We ran TM on YMn₂Co₂ (I4/mmm, No. 139) (remark: not the ground state) and found that its near-Fermi-level density of states (DOS, window half-width ≈ 0.2 eV) is 1.204 states/eV per atom, its spin polarization near EF is 45.98 % and its largest local magnetic moment (spin contribution) is 2.382 μ_B. We ran PET-OMat-S (machine-learned potential) on Mo₃Au₅ (Cmmm, No. 65) and found that its isotropic shear modulus μ (Hill approximation) is 40.35 GPa, its VRH-averaged elastic modulus E is 111.8 GPa, its Poisson's ratio (Hill) is 0.386, its polycrystalline P-wave velocity is 3.749 km s⁻¹, its polycrystalline transverse sound velocity is 1.618 km s⁻¹ and its elastic Debye temperature θD is 211.1 K. We ran revM11 on BTe (P-3m1, No. 164) and found that its calculated electronic band gap is 6.3 eV. We ran HSE06 hybrid DFT on CuC2N3 (Pnma) (+1% biaxial strain in the (001) plane) (remark: doubtful: it relaxed to a cell whose proportions differ from the given one's by over 8%) and found that its cell volume per atom is 18 A^3/atom.